Calculated properties

RPBE//r2SCAN+rVV10 predicts that HCl-covered GaAs(110) (4.4 HCl/nm², initially bare) (1.35 nm^2 surface supercell) (remark: r2SCAN+rVV10 missed its lab check on level shifts) has a shift of the vacuum level from the unmodified surface, relative to the potential deep in the slab of 1.09 eV. r²SCAN gives polar orthorhombic HfO2 (space group Pca2_1) with 6.25% of the cations replaced by Sc and 6.25% by V (mechanically free, single Hf28Sc2V2O64 SQS, monodomain, long axis as 1, polarization as 3, sign of P taken from the fluorite reference) (remark: not checked against measurements) a thin-film piezoelectric coefficient d33,f along c, substrate-clamped of -5.29 pm/V. RPBE//r2SCAN+rVV10 gives tungsten (100) surface, bare before adsorption, with 5.0 × 10¹⁴ F atoms/cm² adsorbed (0.80 nm^2 surface supercell) (remark: r2SCAN+rVV10 missed its lab check on level shifts; r2SCAN+rVV10's magnetism here may be an artefact) a work function of 5.25 eV and a ΔWF vs. unmodified surface of 1.07 eV. PBEsol on r2SCAN geometries gives the model's 7 W atoms bonded to eight W, one Al and one O in the electrode in a stack of amorphous Al2O3 between W(110) electrodes (remark: atoms' shifts narrowly missed their lab check; one small model of the interface; the stack has a lower, rebuilt form) an initial-state ⟨ΔEB⟩ of W 4f referenced to the mean line inside the electrode of 0.06 eV, a min. initial-state W 4f BE shift vs. the mean BE inside the electrode of -0.06 eV and a maximum initial-state W 4f core-level shift relative to the mean line inside the electrode of 0.17 eV.